Simulation summary

Crystal	System	Functional	Remark	Result
amorphous In-Ga-Zn-O (In:Ga:Zn = 2:1:2)	Ga atom (bonded to 5 O; 2.96 Å from the defect) at an O vacancy holding one H (charge -1; as H on metal; the missing O was bonded to 2 In and 2 Zn; nearest metals Zn at 2.0 Å, In at 2.1 Å, In at 2.3 Å, Zn at 2.4 Å and Ga at 2.7 Å)	HSE06 on r2SCAN geometries	such values missed their lab check; a learned potential made the glass; it may ionize in a larger cell; metals trap two of the electrons, and in HSE06 such forms are almost never as stable as charge +1	⁷¹Ga quadrupole coupling constant (C_Q) 12.2 MHz
non-crystalline InGaZnO4	Ga atom (bonded to 6 O at 1.92 to 2.22 Å), quenched structure 6, no defects	r²SCAN	such values missed their lab check; a learned potential made the glass	⁷¹Ga quadrupole coupling constant (C_Q) 12.1 MHz; electric field gradient asymmetry parameter 0.55
non-crystalline Ga2O3	Ga atom (neighbours O at 1.89, 1.89, 1.98 and 2.09 Å; H at 1.60 Å; nearest metal Ga at 2.85 Å; 1.6 Å from the defect) at an O vacancy holding one H (charge -1; as H on metal; the missing O was bonded to 3 Ga; nearest metals Ga at 1.7 Å, Ga at 1.8 Å, Ga at 2.5 Å, Ga at 3.0 Å and Ga at 3.7 Å)	LAK on r2SCAN geometries	such values missed their lab check; a learned potential made the glass; metals trap two of the electrons, and in HSE06 such forms are almost never as stable as charge +1	⁷¹Ga quadrupole coupling constant (C_Q) -16.1 MHz; electric field gradient asymmetry parameter 0.71
amorphous In-Ga-Zn oxide (In:Ga:Zn = 1:3:2)	Ga atom (bonded to 4 O; 3.45 Å from the defect) at an O vacancy holding one H (charge +1; as H on metal; the missing O was bonded to 3 Ga; nearest metals Ga at 1.7 Å, Ga at 2.0 Å, Ga at 2.2 Å, Ga at 3.5 Å and Ga at 3.5 Å)	HSE06 on r2SCAN geometries	such values missed their lab check; a learned potential made the glass	⁷¹Ga quadrupole coupling constant (C_Q) -7.9 MHz